Calculated properties

ZnZr₆O (P1̄) by r2SCAN, with independent particles → film's extinction coefficient k at 193 nm 1.94, film's refractive index n at 193 nm 1.16, thickness for an optical density of 3 at 193 nm 57 nm
V2(SO4)3 (R-3) by r2SCAN+U with the gap of HSE06, with independent particles → film's extinction coefficient k at 193 nm 0.23, film's refractive index n at 193 nm 1.89